At the MACE-MPA-0 (machine-learned potential) level, monoclinic Ag2GaBiGeO6 in C2, no. 5 shows an average volume per atom of 15.2 A^3/atom. At the HSE12s level, Ti6RhPd in Pm-3 shows an average volume per atom of 15.7 A^3/atom. According to PET-OMAD-S (machine-learned potential), orthorhombic Nb5In3 in Cmmm, no. 65 has an average volume per atom of 18.6 A^3/atom. According to DFT-PBEsol, Al4NSb3 in Cm has an average volume per atom of 25.0 A^3/atom. At the SG4 level, In5P2Bi2Sb in C2 shows an average volume per atom of 31.5 A^3/atom. According to MACE-MPA-0 (machine-learned potential), orthorhombic Au4CoGa in Cmmm, no. 65 has an average volume per atom of 16.4 A^3/atom. According to DFT-r2SCAN, rhombohedral ordered Sn0.5Ge0.5Se in R-3m, no. 166 (uniaxially strained by +3% along [11-20]) has an average volume per atom of 25.0 A^3/atom. At the DFT-PBEsol level, BaAuSn in P-6m2 shows an average volume per atom of 29.3 A^3/atom. At the DFT-PBEsol level, tetragonal Cs2MgGeS4 in I-42m, no. 121 shows an average volume per atom of 27.8 A^3/atom. At the DFT-r2SCAN level, tetragonal La2Ni3MnSn4 in P-4m2, no. 115 (remark: not the ground state) shows an average volume per atom of 21.1 A^3/atom. At the DFT (LDA) level, orthorhombic SnBr2 in Pnma, no. 62 (uniaxially strained by -3% along [001]) shows an average volume per atom of 28.7 A^3/atom. At the DFT-PBEsol level, orthorhombic MnFeNi2 in Pmmm, no. 47 (uniaxially strained by +1.5% along [001]) (remark: not the ground state) shows an average volume per atom of 10.8 A^3/atom.